Calculated properties

GGA-PBEsol predicts that ordered Sn₀.₅Si₁.₅GeN₄ (Pm, #6) has a SnGe₅N₈–SnSi₅N₈ mixing energy (Pm endmembers as reference) of 10.47 meV atom⁻¹.